First-principles data

According to HSE06 ΔSCF on r2SCAN+rVV10 geometries, a surface O atom (bonded to Si, and to Si of the adsorbate; 0.1 Å below the adsorbate-free surface's top heavy atom) beside the adsorbed product of the step O-H* + SiMe3(NMe2) → O-SiMe3* + HNMe2 on dried a-SiO2 slab with a free OH coverage of 1.4 nm⁻² and strained Si exposed at the surface (θ = 0.69 nm⁻²) (remark: its lab check passed, but had no case like this; one small patch, and a learned potential made the glass; the surface is metastable, as it has a lower form; the product may have lower forms) has a core-level O 1s binding energy (from the vacuum level of the adsorbate-free surface, calibrated to one measured line) of 537.33 eV and a core-level O 1s binding-energy shift (relative to the substrate's own line) of -0.83 eV.